First-principles data

formula, case, method, remark, result
amorphous SiO₂ with 4.1 OH/nm², "reaction O-H* + O-TiI3* → (O)2TiI2* + HI (later ligand exchange; following O-H* + TiI4 → O-TiI3* + HI; the grafted Ti is bonded to one O and one OH of the surface), 1.45 nm² cell", HSE06-D3(BJ)//r2SCAN+rVV10, r2SCAN+rVV10 missed its lab check on barriers; one patch of a glass that a learned potential made, activation barrier 0.52 eV; reverse barrier (from the adsorbed products) 0.34 eV
Si(111) with a single hydrogen atom chemisorbed on each first-layer silicon atom, "etch step (*Si)GeH2(OH) + HF(g) + H2O(g) → *SiH + GeH2F(OH)(g) + H2O(g) (HF breaking the last Ge-Si back bond, with H2O as the proton's relay), 1.15 nm² cell", HSE06-D3(BJ)//r2SCAN+rVV10 with a CCSD(T) cluster correction, r2SCAN+rVV10 missed its lab check on barriers; a higher saddle may lie on the way; a lower path may exist; the reference surface relaxed to a lower form; the saddle covers only part of the step, activation barrier (from the adsorbed state) 2.06 eV; transition-state energy (relative to the separated reactants) 1.21 eV; reverse barrier (from the adsorbed products) 1.88 eV
clean Ge(111)-2×2 with adatoms, "reaction PH2C(CH3)3(g) → PH2* + C(CH3)3* (dissociative adsorption; PH2 goes to the Ge rest atom and C(CH3)3 to the Ge adatom) at an adatom and the nearest rest atom (bare Ge and bare Ge), 1.66 nm² cell", RPBE//r2SCAN+rVV10, r2SCAN+rVV10 missed its lab check on barriers, activation barrier (from the adsorbed state) 1.27 eV; transition-state energy (relative to the separated reactants) 1.46 eV; overall barrier (largest rise from any state to a later one) 1.46 eV
β-Si₃N₄(0001) surface with 6.0 NH₂ groups and 6.0 NH groups per nm², "etch step (*N)2(*NH)Zr(NH2) + HF(g) + H2O(g) → (*N)2(*NH)ZrF + H2O(g) + NH3(g) (HF replacing NH2, with H2O as the proton's relay; Zr in place of the reacting Si atom; the site also has a dative bond to *NH), 1.50 nm² cell", r2SCAN+rVV10, this method missed its lab check on barriers; a barrierless path may exist; a higher saddle may lie on the way; the saddle covers only a later part of the step; the saddle may be that of another motion, "activation barrier (from an intermediate) 0.34 eV; transition-state energy (relative to the separated reactants) -2.28 eV; overall barrier (largest rise from any state to a later one, desorption included) 1.21 eV"